Computed values

reaction Mo(N(CH3)2)2(NH)* → Mo(N(CH3)2)2N* + H* on Mo/N-terminated β-Mo2N(001) by optB88-vdW//rev-vdW-DF2 (remark: this method puts whole depositions too far uphill) -> reaction energy E_rxn, non-interacting separate adsorbates -0.45 eV
reaction AlH2(dmap)* → AlH(dmap)* + H* on Cu(111), dmap: 1-dimethylamino-2-propoxide by r2SCAN+rVV10//rev-vdW-DF2 (remark: this method puts whole depositions too far uphill) -> reaction energy E_rxn, non-interacting separate adsorbates -0.27 eV
H-Ge(100) surface (2×1, 1 H on each dimer atom), etch step (*Ge)2(*GeH)GeH + H(g) → (*Ge)2GeH2 + *GeH• (H• breaking the Ge-Ge dimer bond), 1.28 nm² cell by r2SCAN+rVV10 (remark: not checked against measurements) -> product energy minus the sum of the isolated reactant energies -1.33 eV
amorphous silicon oxycarbide with 9% C and no H (modelled as Si42C10O64), reaction Si-O + H2 → Si-H + H-O of one molecule with one Si-O bond, mean over 3 typical bonds by r2SCAN+rVV10 (remark: this method missed its lab check on reaction energies; the glass is a bond-switching model; at some sites the attacked bond doesn't fully break) -> energy of reaction from the separated gas molecule and glass, negative when energetically favored 1.59 eV
CO2* → CO* + O* step on an Rh(111) surface pre-dosed with 9.9 CO per nm², 1.01 nm² cell by optB88-vdW//rev-vdW-DF2 (remark: not checked against measurements) -> reaction energy E_rxn, non-interacting separate adsorbates 0.30 eV
otherwise clean Si(001)-2×1, reaction SiH3* → SiH2* + H* (decomposition of an adsorbed fragment; the group's H moves to a surface Si atom that is bonded to its site, and its Si atom bonds to a surface Si atom that is bonded to its site) at neighbouring atoms of two dimers in one row (Si-SiH3 and Si-H), 2.36 nm² cell by r2SCAN+rVV10 (remark: not checked against measurements) -> reaction energy to the product at the most stable site found -0.93 eV
SiH2F2* → SiHF2* + H* step on ruthenium/silicon-terminated CsCl-type RuSi(110) by rev-vdW-DF2 (remark: not checked against measurements) -> reaction energy E_rxn, non-interacting separate adsorbates 0.03 eV
bare molybdenum(110), reaction [C6H17N2Si]* + HfCl4 → Cl* + [C6H17N2Si]HfCl3* at a full inhibitor layer of bis(dimethylamino)dimethylsilane (bound by SiMe2(NMe2)2 → SiC6H17N2* + ½ H2; 2.0 per nm²), 1.54 nm² cell by optB88-vdW//r2SCAN+rVV10 (remark: not checked against measurements) -> reaction energy with the products still adsorbed, referenced to the separated reactants -0.96 eV
amorphous SiO2 surface bearing 4.1 OH groups per nm², reaction O-H* + Ru(EtCp)2 → O-Ru(EtCp)* + EtCpH (Ru(EtCp)2 = bis(ethylcyclopentadienyl)ruthenium) at a full inhibitor layer of CF3COOH (bound by CF3COOH + OH* → C2O2F3* + H2O; 3.4 per nm²), less one molecule per cell,, 1.45 nm² cell by optB88-vdW//r2SCAN+rVV10 (remark: not checked against measurements; one patch of a glass that a learned potential made; the separated products may be too high; the slab has a lower form) -> ΔE_rxn (separated reactants → separated products) 1.69 eV
the reaction cyclo[CH(SiCl)CHCHCHCH]* → cyclo[CH(Si)CHCHCHCH]* + Cl* on Si-terminated tetragonal MoSi2(112) by rev-vdW-DF2 (remark: not checked against measurements; the surface itself rearranges) -> reaction energy E_rxn, non-interacting separate adsorbates -0.13 eV
the reaction Ru(CH3NC(CH3)NCH2)(Me-amd)(CO)2* → Ru(Me-amd)(CO)2* + CH3NC(CH3)NCH2* on Ru(10-15), Me-amd: N,N'-dimethylacetamidinate by optB88-vdW//rev-vdW-DF2 (remark: this method puts whole depositions too far uphill) -> reaction energy E_rxn, non-interacting separate adsorbates -1.42 eV
β-Si3N4(0001) with 6.0 OH and 6.0 NH per nm², reaction Ru(PhEt)(Et-chd) → Ru(PhEt)* + Et-chd (Ru(PhEt)(Et-chd) = (1-ethyl-1,4-cyclohexadiene)(ethylbenzene)ruthenium), 1.50 nm² cell by rev-vdW-DF2//r2SCAN+rVV10 (remark: not checked against measurements; the slab has a lower form) -> ΔE_rxn (separated reactants → separated products) 2.27 eV
dissociation of adsorbed CH2CH2CH2C into adsorbed CHCH2CH2C and H on Ir(211) by optB88-vdW//rev-vdW-DF2 (remark: not checked against measurements) -> reaction energy E_rxn, non-interacting separate adsorbates -0.38 eV
dissociation of cyclo[CH2CH2CH2CH2CH2CH]* into cyclo[CH2CH2CH2CH2CHCH]* and H* on Si-terminated C54-TiSi2(111) by r2SCAN+rVV10//rev-vdW-DF2 (remark: not checked against measurements) -> reaction energy E_rxn, non-interacting separate adsorbates 0.43 eV
SiH3N(CH3)2* decomposition to N(CH3)2* + SiH3* on an Ni-terminated δ-Ni2Si(100) slab with axes labelled so that b < a < c by RPBE//rev-vdW-DF2 (remark: not checked against measurements) -> reaction energy E_rxn, non-interacting separate adsorbates -0.08 eV
amorphous Al2O3 surface bearing 7.2 OH groups per nm², reaction Hhfac → hfac* + H* (by O-H scission; Hhfac = hexafluoroacetylacetone (enol)), 1.11 nm² cell by HSE06-D3(BJ)//r2SCAN+rVV10 (remark: not checked against measurements; one patch of a glass that a learned potential made; the path is probably at a poor site; the slab has a lower form) -> reaction energy with the products still adsorbed, referenced to the separated reactants -0.83 eV